compound  symmetry  case  method  result
CsGeO<sub>6</sub>Br  P312  -  HSE06  calculated smallest valence-to-conduction band gap at the same k-point 3.862 eV
C<sub>2</sub>H<sub>8</sub>MnN<sub>2</sub>O<sub>4</sub>Te<sub>2</sub>  P2<sub>1</sub>/c  pressurized to 8 GPa  HSE06  calculated VBM–CBM gap 2.54 eV
ZnWO4  P2/c  +1% biaxial strain in the (010) plane  GAM  calculated smallest valence-to-conduction band gap at the same k-point 3.104 eV
strontium lanthanum platinum phosphide (SrLaPt<sub>2</sub>P<sub>2</sub>)  P-3m1  +2% equibiaxial strain in (0001)  HSE06  DOS within ~0.2 eV of E<sub>F</sub> 0.159 states/eV per atom